| compound | theory | resistivity–mean free path product along the worst axis [×10⁻¹⁶ Ω m²] | spin polarisation of the current [%] |
|---|---|---|---|
| hexagonal CoSe | r²SCAN | 14.8 | 73 |